Calculated properties

When the reaction O-[C3H9Si]* + Hf(MeCp)2Me2 → O-Hf(MeCp)2Me* + [C3H9Si]Me (Hf(MeCp)2Me2 = dimethylbis(methylcyclopentadienyl)hafnium) at a full inhibitor layer of (dimethylamino)trimethylsilane (bound by SiMe3(NMe2) + H* → SiC3H9* + C2H7N; 2.8 per nm²) on amorphous SiO2 with 4.1 OH per nm² (1.45 nm² cell) is calculated with r2SCAN+rVV10 (remark: not checked against measurements; a higher saddle may lie on the way; one patch of a glass that a learned potential made; the slab has a lower form), the apparent barrier (transition state vs. separated reactants) is 2.51 eV and the barrier height measured from the adsorbed state is 3.15 eV. When an O atom (bonded to 1 In and 2 Zn; 1.62 Å from the defect) at an O vacancy holding two H (charge +2; as one H on metal and a hydroxyl; the missing O was bonded to 1 In, 1 Ga and 1 Zn; nearest metals Ga at 1.8 Å, In at 2.4 Å, Zn at 2.5 Å, Zn at 3.0 Å and Ga at 3.6 Å) in amorphous InGaZnO4 is calculated with DFT-r2SCAN (remark: such values missed their lab check; a learned potential made the glass; the sign means little, as η is near 1), the ¹⁷O NMR quadrupolar coupling parameter C_Q is 4.26 MHz and the EFG asymmetry parameter η is 0.91. We ran DFT-HSE06 on interstitial N next to interstitial N in monoclinic HfO2 (space group P21/c) (charge +1, spin 1/2, about C1 symmetry, nucleus: N with 1 N at 1.31 Å, 1 O at 1.44 Å and 3 Hf at 2.31 to 2.64 Å, part of the defect, 1.31 Å from the atom with the most spin) (remark: this charge is never the stable one) and found that its principal component of A(¹⁴N) with the smallest absolute value is 2.77 MHz, its nitrogen-14 hyperfine interaction tensor eigenvalue with the middle absolute value is 4.75 MHz, its ¹⁴N HFC tensor principal value of greatest magnitude is 56.4 MHz and its part of the ¹⁴N hyperfine constant a_iso due to core-electron spin polarization is -15.9 MHz. We ran rev-vdW-DF2 on the dissociation of adsorbed CHCHCCH2O into adsorbed CCHCCH2O and H on Ru(10-11) (remark: this method missed its lab check) and found that its E_a from the adsorbed reactant is 0.70 eV. We ran transition-state theory on optB88-vdW//r2SCAN+rVV10 on the reaction [CH2O]* + Hf(NEtMe)4 → NEtMe* + [CH2O]Hf(NEtMe)3* (Hf(NEtMe)4 = tetrakis(ethylmethylamido)hafnium) at a full inhibitor layer of trimethoxy(propyl)silane (bound by Si(nPr)(OMe)3 → SiC5H13O2* + CH2O* + ½ H2; 2.0 per nm²) on bare tungsten(110) (A = 1.48 nm², P = 10 Pa) (remark: not checked against measurements; other bonds change too; with estimated vibrations) and found that its log10[k(250 °C)/s⁻¹] for the adsorbed precursor state reacting is -11.5. We ran r2SCAN+rVV10 on the reaction Si-N + H2S → Si-SH + H-N of one molecule with one Si-N bond in Si3N4 glass (product structure, from one representative bond of length 1.81 Å between the attacked Si (bound to 4 N) and the departing N (bound to 3 Si, at 114° and 125° to the bond)) (remark: a learned potential made the glass; other bonds change too) and found that its net Bader charge of the silicon atom under attack is 2.92 e, its Bader charge on the leaving N atom is -1.99 e, its QTAIM charge of the molecule's S atom is -0.94 e and its AIM charge on the hydrogen atom being transferred is 0.45 e. When MoO2F2* + H* → MoO2F* + HF* on Mo(110) is calculated with harmonic transition-state theory on RPBE//rev-vdW-DF2 (remark: only an estimate, as no saddle converged), the log10 k_fwd (s⁻¹ per site, unit coverages) at 200 °C is -5.7, the log10 k_fwd (s⁻¹ per site, unit coverages) at 300 °C is -2.1, the log10 k_fwd (s⁻¹ per site, unit coverages) at 400 °C is 0.5 and the log10 of the reverse rate constant in s⁻¹ at 300 °C, per site at unit coverages is 7.6. When the (210) twin in C54 TiSi2 (with a the shortest axis and c the longest) is calculated with DFT-r2SCAN (remark: not checked against measurements), the work of separation is 2.60 J/m2. We ran LAK on r2SCAN geometries on an In atom (bonded to 6 O; 3.99 Å from the defect) at an O vacancy (charge +2; the missing O was bonded to 2 In, 1 Ga and 1 Zn; nearest metals In at 2.3 Å, In at 2.3 Å, Zn at 2.5 Å, Ga at 2.9 Å and In at 3.3 Å) in amorphous In-Ga-Zn oxide (In:Ga:Zn = 5:1:3) (remark: such values missed their lab check, which had only other elements; a learned potential made the glass; the structure isn't a minimum in HSE06; includes a lasting rearrangement of the glass) and found that its ¹¹⁵In C_Q is -90 MHz. When the reaction [CH3O]* + Ru(PhEt)(Et-chd) → [CH3O]Ru(PhEt)* + Et-chd (Ru(PhEt)(Et-chd) = (1-ethyl-1,4-cyclohexadiene)(ethylbenzene)ruthenium) at a full inhibitor layer of trimethoxy(propyl)silane (bound by Si(nPr)(OMe)3 → SiC5H13O2* + CH3O*; 1.7 per nm²) on clean TiN (100) facet (A = 1.78 nm², P = 10 Pa) is calculated with transition-state theory on rev-vdW-DF2//r2SCAN+rVV10 (remark: not checked against measurements; a spectator ligand has slipped on or left its metal; from a constrained structure, not a true saddle; with estimated vibrations), the log10(k_−1/s⁻¹) for the reverse step at 250 °C is -4.4 and the log10 of the reaction probability per surface collision at 250 °C is -24.8. We ran DFT-HSE06 on the Cl_Si defect in c-elemental silicon (charge +2, spin 1/2, about C2v symmetry, nucleus: Si with 4 Si at 2.35 to 2.37 Å, 3.54 Å from the atom with the most spin, mean of 2 alike) and found that its integrated spin magnetization in the atom's Voronoi volume is 0.011 electrons, its s contribution to the site's PAW-sphere spin magnetisation is 0.002 electrons, its site-projected net spin of p character (PAW sphere) is 0.001 electrons and its d contribution to the site's PAW-sphere spin magnetisation is 0.001 electrons. When interstitial Ru in alpha-Al2O3 (space group R-3c) (net spin 2 μB at charge +4 and 1 μB at charge +3) is calculated with HISS (remark: the same atoms are lower as another defect; it has rearranged away from the named sites; an unsure charge correction; such values missed their lab check), the full width at half maximum of the emission band at 0 K for electron capture at charge +4 is 0.74 eV.